DFT results

| Formula | Symmetry | System | Theory | Superconducting T_c within the isotropic approximation to Eliashberg theory [K] | experiment |
|---|---|---|---|---|---|
| orthorhombic Ca3Al2GeAs | #44 | spin-orbit: if heavy | isotropic Eliashberg theory in r²SCAN | 5.6 | - |
| orthorhombic NbMoC | #43 | - | isotropic Eliashberg theory in r²SCAN | 1.4 | - |
| orthorhombic DyIrGe | #62 | - | isotropic Eliashberg theory in r²SCAN | 0.1 | - |
| orthorhombic HoNiGe3 | #65 | - | isotropic Eliashberg theory in r²SCAN | 0.6 | - |
| hexagonal Sc3Ni2In3 | #189 | - | isotropic Eliashberg theory in r²SCAN | 0.3 | - |
| tetragonal Li2Cu7Ga3 | #139 | - | isotropic Eliashberg theory in PBEsol | 0.1 | - |
| ScMoSi | Pnma | - | isotropic Eliashberg theory in PBEsol | 0.0 | - |
| tetragonal Sc5CN4 | #87 | - | isotropic Eliashberg theory in r²SCAN | 0.0 | - |
| Ti4BN3 | Cmcm | spin-orbit: if heavy | isotropic Eliashberg theory in r²SCAN | 8.3 | - |
| L21 Cu2ZrIn | - | - | isotropic Eliashberg theory in r²SCAN | 0.0 | - |
| rhombohedral Ti2Mo3 | #166 | spin-orbit: if heavy | isotropic Eliashberg theory in r²SCAN | 2.4 | Ti0.4Mo0.6 (alloy, β, Im-3m): superconducting temperature = 1.4 K (polycrystal, quenched from 1100 °C, magnetic) |
| hexagonal PrPd2Ga3 | #191 | - | isotropic Eliashberg theory in r²SCAN | 1.3 | - |